Crystal  Space group  Theory  Reflectance (450 nm) [%]  Reflectance (550 nm) [%]  Reflectance (633 nm) [%]  Reflectance (650 nm) [%]
Ru5HfSc4  P4/mmm  r2SCAN  40  44  38  37